Calculated properties

DFT (r2SCAN) run on Sr₂Au₄In₃Bi (space group P4̄m2, tetragonal) finished: color coordinate L* = 83, a* coordinate in CIELAB color space = 0.00, CIE 1976 b* coordinate = 10, chroma (C*ab) = 10
r2SCAN shifted to the HSE06 gap run on Nb4Ni5Sn5 (space group I-4) finished: computed absorption onset relative to the band gap = 0.25 eV, photon energy hν at the 10 per micron onset of direct absorption = 1.18 eV, absorption coefficient at 589 nm from direct transitions = 75 per μm, maximum theoretical PV efficiency for a 0.5-micrometer-thick absorber (direct absorption only) = 18.8 %
r2SCAN+rVV10 run on Cs₂CaThS₄ (space group P2/m, monoclinic) finished: 5p-projected electron count per Cs site in the occupied bands = 6.0, occupied Cs 5p band center relative to the valence band maximum = -7.89 eV, 6d-projected electron count per Th site in the occupied bands = 2.2, 5f-projected electron count per Th site in the occupied bands = 0.6, occupied Th 5f band center relative to the valence band maximum = -0.89 eV, 3p-projected electron count per S site in the occupied bands = 5.0
DFT (r2SCAN) run on MgTcF6 (space group P-31c) finished: dNN(Tc–F) = 1.94 Å, dNN(Mg–F) = 1.99 Å